DFT results

Within HSE06, stannic pyrophosphate in P2_1/c, monoclinic is found to have a calculated minimum direct band gap of 6.40 eV, a crystal density of 3.59 g/cm^3 and a formation energy with respect to competing phases of -89 meV atom⁻¹.
In2Ga2AsP3 in C2 was studied in HSE06, where its calculated minimum direct band gap equals 1.63 eV.
Within HSE06+D3, boron monosulfide in P6_3/mmc, hexagonal is found to have a calculated minimum direct band gap of 3.92 eV, a crystal density of 2.69 g/cm^3 and a formation energy with respect to competing phases of 8 meV atom⁻¹.
Within r2SCANh, InSbO3 in Pnma, orthorhombic is found to have a calculated minimum direct band gap of 3.10 eV, a calculated band gap including spin-orbit coupling of 2.92 eV, a crystal density of 7.08 g/cm^3 and a formation energy with respect to competing phases of 133 meV atom⁻¹.